Computed values

1. MgHgGe2As4 in I-4: GAM formation energy 0.03 eV/atom
2. RuGa₂Al₆ in P-62m, no. 189: HSE formation energy -0.27 eV/atom
3. CsNa₂Au₃Sb₂ in R-3m, no. 166: GGA-PBEsol formation energy -0.38 eV/atom
4. TaNb2WS8 in P-6m2: r²SCAN+rVV10 formation energy -1.18 eV/atom
5. TiSn₃S₈ in P3m1, no. 156: r²SCAN (remark: doubtful: it includes the strain energy of another functional's geometry) formation energy -0.75 eV/atom
6. ScAgZn₆ in Cmmm, no. 65, Cmmm-type ordering: GGA-PBEsol formation energy -0.12 eV/atom
7. B4 magnesium sulphide: DFT-LDA formation energy -1.60 eV/atom [experiment: MgS (Fm-3m): formation enthalpy -346 kJ/mol, or -1.793 eV/atom (298.15 K)]
8. SrWF₆ in P312, no. 149: r²SCAN formation energy -3.04 eV/atom
9. Mn₃CoPtNi₅ in Pm, no. 6: PET-OMat-S (machine-learned potential) formation energy -0.05 eV/atom
10. WIr2Ga in P4/mmm: rSCAN (remark: doubtful: it includes the strain energy of another functional's geometry) formation energy -0.41 eV/atom
11. Zn3Pb4S3Se4 in R3m: GGA-PBEsol formation energy -0.45 eV/atom
12. Ni₃AuIn₅Sn₃ in Cm, no. 8: r²SCAN formation energy -0.20 eV/atom
13. Sn₂GeCuSe₄ in Pm, no. 6: r²SCAN+rVV10 formation energy -0.29 eV/atom
14. Ni₇Ge₃Si in P-6m2, no. 187: GGA-PBEsol formation energy -0.39 eV/atom
15. Ta2P in I4/mcm: HSE formation energy -0.75 eV/atom
16. TaNb₂TiCo₈ in P3m1, no. 156: MACE-MPA-0 (machine-learned potential) formation energy -0.22 eV/atom
17. CsCrAs₂S₇ in C2, no. 5: HSE (remark: not the ground state) formation energy -0.53 eV/atom
18. Mg₂Lu₂O₅ in P6₃/mmc, no. 194: MACE-MPA-0 (machine-learned potential) formation energy -3.25 eV/atom
19. Si₅Ge₆C in P3m1, no. 156: r²SCAN formation energy 0.22 eV/atom
20. Hf₂ZnAl in P4/mmm, no. 123: GGA-PBEsol formation energy -0.28 eV/atom
21. Sc2VAsO8 in Amm2: GGA-PBEsol formation energy -2.57 eV/atom
22. ReW₂S₆ in Cm, no. 8: MACE-MPA-0 (machine-learned potential) (remark: doubtful: it includes the strain energy of another functional's geometry) formation energy -0.68 eV/atom
23. lead scandium tantalum oxide (Pb₂ScTaO₆) in Pmm2, no. 25: SCAN+rVV10 formation energy -2.61 eV/atom
24. LiBa₂CuO₄ in P4/mmm, no. 123: MACE-MPA-0 (machine-learned potential) formation energy -1.93 eV/atom